DFT results

| compound | symmetry | case | functional | remark | result |
|---|---|---|---|---|---|
| Ge (Fd-3m) with Si on 1.85% of the Ge sites (8.1×10²⁰ cm⁻³) | - | periodic array of neutral dopants, at the undoped r2SCAN lattice, no spin-orbit coupling, conduction band edge taken at L | r2SCAN | not checked against measurements | shift of the valence band maximum on doping, referenced to the host atomic cores -0.012 eV; unfolded weight at the valence band edge E_v 100 %; Si contribution to the valence band maximum 1.1 %; change in CBM energy due to doping, with the host atom cores as reference 0.004 eV; unfolded weight at the conduction band edge E_c 100 %; Si character at the bottom of the conduction band 1.5 % |
| the reaction Ta(NH2)I* → Ta(HI)(NH)* on N-terminated ε-TaN(10-11) | - | - | harmonic transition-state theory on optB88-vdW//rev-vdW-DF2 | the same calculation in rev-vdW-DF2 missed its lab check on barriers | base-10 logarithm of the forward reaction rate constant in s⁻¹ at 200 °C -10.2; base-10 logarithm of the forward reaction rate constant in s⁻¹ at 300 °C -5.9; base-10 logarithm of the forward reaction rate constant in s⁻¹ at 400 °C -2.9; base-10 logarithm of the reverse reaction rate constant in s⁻¹ at 300 °C 7.6 |
| monoclinic hafnium dioxide | - | magnesium atom occupying a hafnium lattice site paired with interstitial copper (Mg_{Hf}–Cu_{i}), in its lowest form at each charge | DD-r²SCAN | the supercell may bias an open shell's anisotropy; not checked against measurements | dE_f/dε for biaxial strain in the (001) plane, tension positive, q = 0 -64 meV/%; dE_f/dε (uniaxial stress ∥ [100], tensile ε > 0, q = 0) -65 meV/% |
| the gas-phase dissociative electron attachment e⁻ + Ta(CF3)F4 → Ta(CF3)F3⁻ + F | - | - | B2GP-PLYP-D3(BJ)//ωB97X-D3(BJ) | not checked against measurements | thermodynamic threshold energy at 0 K 4.05 eV |
| gaseous CHF2CN⁺ | - | doublet, cation of: difluoroacetonitrile | ωB97X-D3(BJ) | - | C-F bond distance 1.294 Å; C-H bond distance 1.208 Å; C–C interatomic distance 1.451 Å; C-N bond distance 1.183 Å |
| hafnium zirconate | Pc | zirconium-site vacancy (VZr), net spin 0 μB at charge -2 and 1 μB at charge -3, in a metastable form at charge -3 | HISS | a lower electronic state was found; one charge is never the lowest (negative U); one vibration describes it poorly; such values missed their lab check | S_HR in charge state -2, from the geometry of charge state -3 38; ħΩ (charge -2, -2/-3 configuration coordinate) 97 meV; ħΩ (charge -3, -2/-3 configuration coordinate) 49 meV |
| wurtzite ZnO | P63mc | Si on Zn's site next to a vacancy of Zn, charge +1, spin 1/2, about C1 symmetry, nucleus: O with 4 Zn at 1.97 to 1.98 Å, 3.01 Å from the atom with the most spin | HSE06 | - | ¹⁷O HFC principal value A_ii (lowest in magnitude) 1.28 MHz; ¹⁷O principal hyperfine coupling constant (middle by magnitude) 1.36 MHz; ¹⁷O HFC principal value A_ii (greatest in magnitude) -14.1 MHz; A_iso^core(¹⁷O) 4.24 MHz |
| rutile SnO2 | P42/mnm | Nb on Sn's site, charge +1 | PBEsol (partly with r²SCAN force constants) + T-matrix | not checked against measurements; the defect's scattering is probably a little low; a weak resonance can come from the cell's size; the change in the bonds probably reaches beyond the atoms calculated | resonant frequency of phonon–defect scattering 2.3 THz |
| loss of one Cl atom from adsorbed AlCl3 to the Ir(111) surface, leaving AlCl2* and Cl* | - | - | harmonic transition-state theory on RPBE//rev-vdW-DF2 | - | base-10 logarithm of the forward reaction rate constant in s⁻¹ at 200 °C 8.8; base-10 logarithm of the forward reaction rate constant in s⁻¹ at 300 °C 9.5; base-10 logarithm of the forward reaction rate constant in s⁻¹ at 400 °C 10.0; base-10 logarithm of the per-site reverse rate constant in s⁻¹ at 300 °C and unit coverages 9.8; log₁₀ of the surface reaction probability per collision from the gas phase at 300 °C -0.6 |
| gaseous Al(CH3)2I | - | 10 Pa in 100 Pa of N2 | unimolecular rate theory on CCSD(T)//PBE0-D3(BJ) | the same calculation in ωB97M-V missed its lab check on main-group rates | log10 of an upper bound on the summed rates of all one-step unimolecular decomposition channels in s⁻¹ at 100 °C -29.4; log10 of an upper bound on the summed rates of all one-step unimolecular decomposition channels in s⁻¹ at 200 °C -19.4; log10 of an upper bound on the summed rates of all one-step unimolecular decomposition channels in s⁻¹ at 300 °C -12.8; log10 of an upper bound on the summed rates of all one-step unimolecular decomposition channels in s⁻¹ at 400 °C -8.2; minimum possible temperature for the overall single-step unimolecular decomposition rate to reach 0.01 s⁻¹ 615 °C |
| bare TiN(100) slab | - | acetylacetone (enol) adsorbed, 1.16 nm² cell | transition-state theory on rev-vdW-DF2//r²SCAN+rVV10 | not checked against measurements | Arrhenius parameter E_a of molecular desorption at 250 °C 1.64 eV; log10(k_des/s⁻¹) for molecular desorption at 150 °C 0.3; log10(k_des/s⁻¹) for molecular desorption at 250 °C 4.1; log10(k_des/s⁻¹) for molecular desorption at 350 °C 6.6; log10(k_des/s⁻¹) for molecular desorption at 450 °C 8.4 |
| the reaction SiH3* → SiH2* + H* on Mo(321) | - | - | rev-vdW-DF2 | not checked against measurements | ΔE_rxn (species adsorbed separately) -0.46 eV |
| N on O's site in amorphous In-Ga oxide (In:Ga = 2:1) | - | at an O site originally bonded to In at 2.08 Å, In at 2.14 Å, In at 2.15 Å, In at 2.40 Å | r2SCAN | a learned potential made the glass; not checked against measurements, and a related check on crystals missed; the RPA puts such levels lower in energy; one site in one model | charge-state transition level (+/-) under the CBM 0.72 eV |
| amorphous Al2O3 with 7.2×10¹⁴ OH/cm² | - | dichlorobis(cyclopentadienyl)hafnium adsorbed, 1.11 nm² cell | transition-state theory on r²SCAN+rVV10 | not checked against measurements; one patch of a glass that a learned potential made; the slab has a lower form | Arrhenius parameter E_a of molecular desorption at 250 °C 1.28 eV; log10 of the attempt frequency for molecular desorption in s⁻¹ at 250 °C 18.5; log10(k_des/s⁻¹) for molecular desorption at 150 °C 3.2; log10(k_des/s⁻¹) for molecular desorption at 250 °C 6.2; log10(k_des/s⁻¹) for molecular desorption at 350 °C 8.1; log10(k_des/s⁻¹) for molecular desorption at 450 °C 9.5 |
| beta-trisilicon tetranitride | P63/m | silicon antisite on the nitrogen site paired with a nitrogen-site vacancy (SiN–VN), on the N site with 3 Si neighbours at a mean 1.73 Å and the N site with 3 Si neighbours at a mean 1.74 Å, net spin 1 μB at charge +1 and 0 μB at charge 0, in a metastable form at charge 0 | r2SCAN | this method missed its lab check | charge-state transition level (+/0) referenced to the VBM 1.45 eV; charge-state transition level (+/0) under the CBM 3.53 eV |
| amorphous phase of In-Ga-Zn-O with 1:3:2 cation stoichiometry | - | O atom (of a hydroxyl; neighbours Zn at 1.94 Å (which has 4 O), Zn at 1.98 Å (4 O), Zn at 2.16 Å (4 O); H at 0.998 Å; 1.0 Å from the defect) at interstitial H (charge +1; as a hydroxyl; nearest metals Zn at 2.2 Å, Zn at 2.4 Å, Ga at 2.4 Å, Zn at 2.5 Å and Zn at 2.5 Å) | LAK ΔSCF on r²SCAN geometries | a learned potential made the glass; without the cell's charged background, about 0.2 eV higher per unit of positive charge | O 1s XPS binding energy shift vs. the mean over O atoms in the defect-free film 1.17 eV |
| the gas-phase dissociation MgBr(NH2)⁻ → Mg(NH2)⁻ + Br | - | - | ωB97M-V//ωB97X-D3(BJ) | not checked against measurements | energy of dissociation at 0 K 3.73 eV |
| loss of one F atom from adsorbed PFO to the Rh(111) surface, leaving PO* and F* | - | - | r²SCAN+rVV10//rev-vdW-DF2 | not checked against measurements; the slab's lower magnetic state isn't used | ΔE_rxn (species adsorbed separately) 0.32 eV |
| a-InZnO (In:Zn = 2:1) | - | O atom (neighbours Zn at 1.86 Å (which has 4 O), In at 2.04 Å (5 O), In at 2.13 Å (6 O); 2.33 Å from the defect) at an O vacancy holding two H (charge +1; as two H on metals; the missing O was bonded to 3 In and 1 Zn; nearest metals In at 2.2 Å, In at 2.2 Å, In at 2.5 Å, Zn at 2.6 Å and In at 3.3 Å) | LAK on r²SCAN geometries | a learned potential made the glass; the structure isn't a minimum in HSE06; this form is never the stable one in HSE06 | one-third of the trace of the ¹⁷O hyperfine tensor -40.5 MHz; smallest-magnitude principal component of the oxygen-17 hyperfine interaction -18.2 MHz; intermediate-magnitude ¹⁷O A-tensor principal component -19.1 MHz; largest-magnitude principal component of the oxygen-17 hyperfine interaction -84.3 MHz |
| an O vacancy holding two H in amorphous In-Ga-Zn oxide (In:Ga:Zn = 10:1:1) | - | mean over sites | DD-PBE0 + transition-state theory with r²SCAN prefactors | a learned potential made the glass; not checked against measurements; a larger cell would probably lower r2SCAN's barrier at most sites | log10 of the lowest-barrier reaction rate (per second) from two H on metals to H2 at 100 °C in charge state 0 -4.1; log10 of the lowest-barrier reaction rate (per second) from two H on metals to H2 at 250 °C in charge state 0 0.9; log10 of the lowest-barrier reaction rate (per second) from two H on metals to H2 at 400 °C in charge state 0 3.7 |
| clean (110) surface of RuAl | - | surface Ru atom (bonded to H, 6 Al and 4 Ru; level with the adsorbate-free surface's top heavy atom; one of 4 alike) beside reacted Si2H6 (split into 2 × SiH (on Ru) and 4 × H (on Ru)), coverage 1.00 per nm² | r²SCAN ΔSCF on r²SCAN+rVV10 geometries | its lab check passed, but had no case like this; other products may be lower | binding energy offset of the ruthenium 3d5/2 photoemission peak from the substrate's own peak -0.04 eV; initial-state contribution to the Ru 3d5/2 core-level shift relative to the substrate peak 0.07 eV; final-state contribution to the Ru 3d5/2 core-level shift relative to the substrate peak -0.11 eV |
| amorphous InGaZnO4 (cooled at 270 K/ps) | - | Zn atom (bonded to 5 O; to 4 O without the defect; 2.45 Å from the defect) at interstitial H (charge -1; as a hydroxyl; nearest metals Zn at 2.4 Å, Zn at 2.4 Å, In at 2.5 Å, Ga at 2.6 Å and In at 2.6 Å) | r2SCAN | not checked against measurements; a learned potential made the glass; metals trap two of the electrons, and in HSE06 such forms are almost never as stable as charge +1; without the cell's charged background, about 0.2 eV higher per unit of positive charge; with the core hole its sign may differ | ΔE_B(Zn 1s, initial state) with respect to the pristine-film Zn average -0.40 eV; initial-state contribution to the Zn 1s binding energy shift, referenced to the same atom with no defect present -0.27 eV |
| tantalum monophosphide | I41md | - | RPBE on rescaled r²SCAN geometries | not checked against measurements | bulk ballistic G/A along [010] (T = 300 K) 0.0504 ×10¹⁵ S/m² |
| the intermediate in the aqueous cleavage of the Al-N bond of [Al(OH)3-NH2]⁻ (a cluster model of AlN in an alkali) by HF2⁻ | - | 3 further explicit waters, etchant at 1 mol/L, a path on which the metal first binds the new group; at this point: with the bond whole and a new group other than water on the metal | ωB97M-V/SMD//B3LYP-D4 | continuum solvation is poor at so high a charge | Al-N Wiberg bond order (bond to the leaving group) 0.31; IAO charge on the central Al atom 1.46 e; IAO-derived partial atomic charge on the N being displaced -0.80 e; Wiberg bond index (WBI) for the new Al-F bond 0.42 |